Computed values

When Si₃C₄ in C2/m (+1.5% [100]/[010] shear strain) is calculated with DFT (PBEsol), the electron effective mass is 0.39 electron masses. We ran DFT (PBEsol) on KYSiSe₂S₂ in P2₁ (remark: doubtful) and found that its electron effective mass is 1.25 electron masses. We ran DFT (PBEsol) on CsY₂Br₇ in Cmmm and found that its electron effective mass is 0.87 electron masses. When C₁₅H₁₀O₂ in P1̄ is calculated with HSE06+D3 (remark: doubtful), the electron effective mass is 3.57 electron masses. We ran DFT (r2SCAN) on Cs₂YScO₄ in P3̄m1 and found that its electron effective mass is 0.47 electron masses. We ran DFT (r2SCAN) on V2Hf2O7 in C2/m and found that its electron effective mass is 1.50 electron masses. When GaBN₂ in R3m is calculated with SCAN, the electron effective mass is 0.43 electron masses. When Hg₂MgZnSe₄ in Ama2 is calculated with GLLB-SC, the electron effective mass is 0.06 electron masses. We ran DFT-LDA on ordered Ga₀.₈Al₀.₂As in I4̄ ((001) biaxial strain, ε = +0.5%) and found that its electron effective mass is 0.05 electron masses. We ran HSE06+D3(BJ) on C₁₆H₁₄IN₃Te₂ in P1 and found that its electron effective mass is 3.03 electron masses. We ran DFT (PBEsol) on SbIn₃Te₆ in P2₁/m and found that its electron effective mass is 0.19 electron masses. When Ag3P11 in Cm (-4.5% biaxial strain in the (001) plane, other dimensions held) is calculated with DFT (PBEsol), the electron effective mass is 0.39 electron masses. We ran DFT (PBEsol) on Cd₂TeSO₈ in P4̄m2 (lattice parameters set to Mg₂TeSO₈ values) and found that its electron effective mass is 0.53 electron masses. When Al₃B₄N₇ in R3m (uniaxial [112̄0] strain of +1%, laterally clamped) is calculated with DFT (PBEsol) (remark: doubtful), the electron effective mass is 0.42 electron masses. We ran r2SCAN+D3(BJ) on GaS in R3̄m (+2.4% [112̄0] uniaxial strain) (remark: doubtful) and found that its electron effective mass is 0.49 electron masses. We ran DFT-LDA on CsMg₄SbBi₂ in P4/mmm and found that its electron effective mass is 0.24 electron masses. We ran vdW-DF on CAsF5N2OSe2 in P21/c (remark: doubtful) and found that its electron effective mass is 5.16 electron masses. We ran DFT-LDA on Ba₂SnI₆ in R3̄m (lattice parameters set to Sr₂SnI₆ values) and found that its electron effective mass is 0.39 electron masses. When CsKNaP in P3̄m1 is calculated with DFT (r2SCAN), the electron effective mass is 0.19 electron masses. When ScTaN₂O in P4mm (at 10 gigapascals) is calculated with DFT (PBEsol), the electron effective mass is 0.25 electron masses. When Cs₄Li₃AgTi₂Te₈ in C2 ((001) biaxial strain, ε = +1%) is calculated with DFT (r2SCAN), the electron effective mass is 2.02 electron masses. We ran r2SCAN+D3(BJ) on C₈H₆BrN₃O₂ in P1̄ ((001) biaxial strain, ε = -2.4%) (remark: doubtful) and found that its electron effective mass is 3.66 electron masses. We ran GLLB-SC on SiP₂O₆F₂ in P3̄ ((0001) biaxial strain, ε = +1.5%) and found that its electron effective mass is 0.62 electron masses. We ran DFT (PBEsol) on KLaSn₂O₆ in I4̄2m ((001) biaxial strain, ε = +1%) and found that its electron effective mass is 0.32 electron masses.